Computed values

We ran DFT-PBEsol on Hf4Fe4Cu2Rh2AlIn3 (space group Fmm2) ((001)-plane biaxial strain: +1%, cell clamped out of plane) (remark: doubtful) and found that its net magnetic moment is 0.06 μB per atom.